Computed values

cubic AlAs (F-43m, #216), in compression along [111], other stresses relaxed; DFT (r2SCAN); lowest vibrational frequency of a small supercell strained 12% in compression (rigid translations removed, imaginary shown as negative): 2.55 THz; lowest vibrational frequency of a small supercell strained 18% in compression (rigid translations removed, imaginary shown as negative): 2.10 THz
hexagonal InP (P63mc, #186), wurtzite structure, in shear on (0001) along [1-100], other stresses relaxed; DFT (r2SCAN); minimum phonon frequency over q-points commensurate with a small supercell at a shear strain of 28% (excluding acoustic modes at Γ, imaginary given as negative): 1.40 THz
tetragonal O2Sn (P42/mnm, #136), rutile-type structure, in shear on (110) along [001], other stresses relaxed; DFT (r2SCAN); minimum phonon frequency over q-points commensurate with a small supercell at a shear strain of 24.5% (excluding acoustic modes at Γ, imaginary given as negative): 1.56 THz
tetragonal AlTi (P4/mmm, #123), L10 structure, in shear on (001) along [110], other stresses relaxed; DFT (r2SCAN) (remark: run without spin, though a magnetic state lies lower at the highest stress; past the first instability in r2SCAN); minimum phonon frequency over q-points commensurate with a small supercell at a shear strain of 21% (excluding acoustic modes at Γ, imaginary given as negative): -1.74 THz
MoSi2 (P6222), C40 structure, in shear on (11-21) along [1-100], other stresses relaxed; DFT (r2SCAN) (remark: treated as a metal, though r2SCAN gives it a small gap); lowest zone-center optical phonon frequency at 17.5% shear strain (negative if imaginary): 4.84 THz
cubic AlRh (Pm-3m, #221), in shear on (110) along [001], other stresses relaxed; DFT (r2SCAN); minimum phonon frequency over q-points commensurate with a small supercell at a shear strain of 14% (excluding acoustic modes at Γ, imaginary given as negative): 3.25 THz
cubic RuSi (Pm-3m, #221), in compression along [111], other stresses relaxed; DFT (r2SCAN) (remark: past the first instability in r2SCAN); lowest vibrational frequency of a small supercell strained 12% in compression (rigid translations removed, imaginary shown as negative): -1.66 THz; lowest vibrational frequency of a small supercell strained 20% in compression (rigid translations removed, imaginary shown as negative): -8.10 THz; lowest vibrational frequency of a small supercell strained 30% in compression (rigid translations removed, imaginary shown as negative): -15.64 THz